1. amorphous InGaZnO4 (cooled at 3 K/ps), In atom (with a share of the trapped electrons; neighbours O at 2.15, 2.21, 2.22, 2.28 and 2.59 Å; nearest metal In at 2.96 Å; 1.9 Å from the defect) at an O vacancy (charge 0; the missing O was bonded to 2 In and 1 Zn; nearest metals In at 1.8 Å, In at 1.9 Å, Zn at 2.0 Å, Ga at 3.0 Å and Zn at 3.4 Å): r2SCAN (remark: not checked against measurements; a learned potential made the glass; with the core hole its sign may differ) initial-state contribution to the In 1s binding energy shift from the average over In atoms in the defect-free film 0.48 eV, defect-induced initial-state shift in the In 1s binding energy of the same atom 0.39 eV